Simulation summary

Task: estimate the optPBE-vdW result for ordered ScAgAl0.25Ga0.75 (space group Imm2) (remark: doubtful: the cell and its end members may not have kept one structure).
Answer: ΔE_mix vs. P-6m2 ScAgGa and P-6m2 ScAgAl -1.187 meV atom⁻¹